[rSCAN] Au3PdCu4Sn4 (Amm2, no. 38): density of states N(E) averaged over approximately EF ± 0.4 eV = 0.291 states/eV per atom
[DFT-PBEsol] HfZrN2 (P3m1, no. 156), pressure: 3 GPa: density of states N(E) averaged over approximately EF ± 0.4 eV = 0.251 states/eV per atom
[DFT-PBEsol] ZrTa5C6 (P-3m1), +2% uniaxial strain along [11-20]: density of states N(E) averaged over approximately EF ± 0.4 eV = 0.299 states/eV per atom, energy relative to the unstrained structure = 6.764 meV/atom, uniaxial stress (tension positive) = 9.579 GPa
[DFT-PBEsol] Ge3Si5C5Sn3 (R3m, no. 160), biaxial ε∥ = +3%, (0001) plane: density of states N(E) averaged over approximately EF ± 0.4 eV = 0.100 states/eV per atom